DFT results

We ran HSE06 on Al4 Ca1 Pt6 Sr1 (space group No. 191) and found that its formation energy is -1.18 eV per atom.

We ran HSE06 on Cu1 Pt5 (space group No. 123) and found that its formation energy is -0.07 eV per atom.

When Cs2RbMg12As9 (space group Cmmm) is calculated with PBEsol, the formation energy is -0.65 eV per atom.

We ran PBE+U on Ag2MnGeO5 (space group P4/nmm) and found that its formation energy is -1.28 eV per atom.

When LaPbO2Br (space group I4mm) is calculated with r²SCAN, the formation energy is -2.57 eV per atom.

We ran MACE-MPA-0 (machine-learned potential) on PtSiGe (space group I-4) and found that its formation energy is -0.37 eV per atom.

We ran HSE06 on Al2 As5 In3 (space group No. 12) (remark: doubtful: it includes the strain energy of another functional's geometry) and found that its formation energy is -0.15 eV per atom.

When Ge2 Pb1 Si5 (space group No. 25) is calculated with LDA (remark: doubtful: it includes the strain energy of another functional's geometry), the formation energy is 0.17 eV per atom.

We ran PBEsol on Ni4 Sn4 Y3 (space group No. 71) and found that its formation energy is -0.62 eV per atom.

When Ge1 In1 P1 (space group No. 160) is calculated with PET-OMAD-S (machine-learned potential), the formation energy is 0.05 eV per atom.

We ran r²SCAN on Ba5Ga5Ge (space group P-6m2) and found that its formation energy is -0.56 eV per atom.

When NiCu4In3 (space group P3m1) is calculated with MACE-MPA-0 (machine-learned potential) (remark: doubtful: it relaxed to a cell whose proportions differ from the given one's by over 8%), the formation energy is 0.28 eV per atom.

When C30H36Br2N2S4 (space group No. 2) is calculated with r2SCAN+D3(BJ), the formation energy is -0.10 eV per atom.

We ran r²SCAN on Mn1 Ni2 Sb1 (space group No. 123) and found that its formation energy is -0.17 eV per atom.

We ran PET-OMat-S (machine-learned potential) on Fe1 Ni2 Rh1 (space group No. 123) and found that its formation energy is -0.06 eV per atom.

We ran PBEsol on VO2 (space group I41/amd) and found that its formation energy is -2.33 eV per atom. In the lab, V2O4 (P21/c) shows a formation enthalpy of -342 kcal/mol (298 K).

We ran MS0 on zinc cyanamide (ZnCN2) (space group No. 166) (remark: doubtful: it includes the strain energy of another functional's geometry) and found that its formation energy is 0.05 eV per atom.

We ran RPA@r2SCAN on B1 In3 P4 (space group No. 38) and found that its formation energy is -0.07 eV per atom.

When Mg2 Pt3 Y2 (space group No. 166) is calculated with PBEsol, the formation energy is -0.93 eV per atom.

We ran MACE-MPA-0 (machine-learned potential) on Fe5 Mn2 Pt1 (space group No. 44) (remark: not the ground state) and found that its formation energy is 0.06 eV per atom.

We ran r2SCAN+rVV10 on As1 C1 F5 N2 O1 Se2 (space group No. 14) and found that its formation energy is -1.13 eV per atom.

We ran vdW-DF2 on Ag2 As2 Au1 K3 (space group No. 11) (remark: doubtful: it includes the strain energy of another functional's geometry) and found that its formation energy is -0.47 eV per atom.

We ran PET-OMAD-S (machine-learned potential) on Ag2 S1 Se2 Si1 (space group No. 36) and found that its formation energy is -0.27 eV per atom.

When Cr2 Ge1 Mn1 Se6 (space group No. 146) is calculated with TM (remark: doubtful: it includes the strain energy of another functional's geometry), the formation energy is -0.42 eV per atom.

We ran HSE06 on Al4 As1 Cu2 P1 Se4 (space group No. 21) (remark: doubtful: it includes the strain energy of another functional's geometry) and found that its formation energy is -0.76 eV per atom.

We ran r²SCAN on TaWSi (space group P-62m) and found that its formation energy is -0.44 eV per atom.

We ran r²SCAN on Ag1 Al1 Co2 Te4 (space group No. 121) (remark: not the ground state; doubtful) and found that its formation energy is 0.02 eV per atom.

We ran HSE06 on B2 Co3 Ti1 (space group No. 191) (remark: doubtful) and found that its formation energy is -0.26 eV per atom.

We ran PET-OMat-S (machine-learned potential) on tritungsten carbide (W3C) (space group No. 62) and found that its formation energy is 0.17 eV per atom.

When Co1 Pd1 Si1 (space group No. 129) is calculated with MACE-MPA-0 (machine-learned potential), the formation energy is -0.41 eV per atom.

When Pd1 Pt1 Ru6 Si4 (space group No. 6) is calculated with r²SCAN, the formation energy is -0.44 eV per atom.

When YGa2Sb (space group P4/mmm) is calculated with HSE06 (remark: doubtful: it includes the strain energy of another functional's geometry), the formation energy is -0.55 eV per atom.